Calculations on a film, in (010) orientation, of Co₆HfZn₅ (≈12-Å-thick layer, film plane {110} in the underlying cubic frame) with WC (remark: doubtful) yield an E_vac − EF of 4.35 eV.
With B3LYP, we obtain for tetragonal CdGeK₂Se₄ (space group I-42m) a calculated E_gap of 3.16 eV.
Calculations on Cd substituting for Al (site 2 of 2) in Sc9Al3N2 (space group P-3m1) (1 in 6) with r²SCAN yield a unit-cell edge length a of 6.262 Å, a c-axis lattice parameter of 7.687 Å, an average of the 12 shortest interatomic distances from the doping site of 3.148 Å and a volume change per atom of 0.602 %.
With PBEsol, we obtain for SrCaMg4Al4N8 (space group P1) a harmonic average of the effective mass of holes over crystal directions of 1.170 m_0, a median ħω of optical transitions of 6.548 eV and a formation energy referenced to the Cm phases of CaMg₂Al₂N₄ and SrMg₂Al₂N₄ of 3.098 meV/atom.
With HISS, we obtain for Va(Sb)× (5-fold site) in orthorhombic BiRh₄Sb₃Sr₂ (space group C222) (30-atom simulation cell) a density of states N(E) averaged over approximately EF ± 0.4 eV of 0.422 states/eV per atom.
Calculations on Fe(S) in orthorhombic indium(II) sulfide (space group Pnnm) (sublattice concentration 1/16) with PBEsol (remark: doubtful: it relaxed to a cell whose proportions differ from the given one's by over 8%) yield a total spin moment ms of the cell of 2 Bohr magnetons and a largest local magnetic moment (spin contribution) of 2.161 Bohr magnetons.
Calculations on Sn(Si) in rhombohedral Ge₅Si (space group R32) (sublattice concentration 1/8) with PBEsol yield an energy of substitution of 0.25 eV.
Calculations on the (110) face of monoclinic MoN₄Ta₃ (space group P2/m) (7.5 Å thick) with MACE-MPA-0 (machine-learned potential) yield a surface energy γ of 1.95 J/m2.
Calculations on Va(Sn)× in tetragonal GeO₈Si₂Sn (space group P-4) (supercell size: 48 atoms, reference: pure elements) with PET-OMat-S (machine-learned potential) yield a formation enthalpy of 9.12 eV.
Calculations on the (10-10) face of hexagonal InMgNi₂ (space group P6₃/mmc) (11.1 Å thick) with HSE06 yield a density of states N(E) averaged over approximately EF ± 0.2 eV of 0.480 states/eV per atom.
Calculations on Zn substituting for Ga (9-fold site) in MnGa5 (space group I4/mcm) (1 in 20) with MACE-MPA-0 (machine-learned potential) yield an energy of substitution of 0.25 eV.
With r²SCAN, we obtain for orthorhombic Al₅GaN₆ (space group Amm2) a calculated width of the largest electronic gap close to EF of 3.406 eV and a calculated HOMO-LUMO energy gap ΔEHL of 3.406 eV.
Calculations on cubic H₆RuSr₂ (space group Fm-3m) with LDA yield a bulk modulus K of 57 GPa.
Calculations on Se(Te) in monoclinic ISiTe (space group C2/m) (doped with 5.56% selenium) with DD-r2SCANH yield a calculated width of the largest electronic gap close to EF of 2.237 eV and a calculated HOMO-LUMO energy gap ΔEHL of 2.237 eV.
Calculations on TeS (space group C2) with PET-OMAD-S+D3(BJ) (machine-learned potential) (remark: doubtful: it relaxed to a cell whose proportions differ from the given one's by over 8%) yield a formation energy of -0.05 eV atom⁻¹.
Calculations on orthorhombic Al₂CuPd₆ (space group Fmmm) with r2SCAN+D3(BJ)-ATM yield a volume per atom of 14.0 Å3/atom.
Calculations on orthorhombic GePtSe (space group Pca2₁) with HSE06 yield a formation energy of -0.69 eV atom⁻¹.
With r2SCAN+rVV10, we obtain for S(Se) (4-fold site) in monoclinic CaCr₂Se₄ (space group P2/m) (sublattice concentration 1/16) a total spin moment ms of the cell of 24 Bohr magnetons and a largest local magnetic moment (spin contribution) of 3.080 Bohr magnetons.
Calculations on monoclinic S₃SbSc₄Te (space group Cm) with SG4 (remark: doubtful: it includes the strain energy of another functional's geometry) yield a formation energy of -1.54 eV atom⁻¹.
Calculations on tetragonal Hf₂RuSi₂ (space group P4/mbm) with BLYP yield a density of states N(E) averaged over approximately EF ± 0.4 eV of 0.408 states/eV per atom.
Calculations on an atomically thin sheet of monoclinic HfS₉SeSn₄ (space group Cm) (1-layer) with r2SCAN+D3(BJ) yield a mean NN distance of 2.565 Å, a thickness between the outermost atoms of 3.073 Å, a unit-cell edge length a of 3.668 Å and a b lattice parameter of 31.82 Å.
With r²SCAN, we obtain for the (001) surface of Pd4Te (space group P-421c) (8.6 Å film) a surface energy γ of 1.15 J/m2.
Calculations on Cl substituting for Te in Cu2CdSnSe2Te2 (space group Fmm2) (1 in 8) with rev-vdW-DF2 yield a density of states N(E) averaged over approximately EF ± 0.4 eV of 0.327 states/eV per atom.
Calculations on Sb substituting for Te (site 2 of 2) in Pt3Se4Te2 (space group R3) (1 in 8) with r2SCAN+D3(BJ) yield an energy of substitution of -0.09 eV.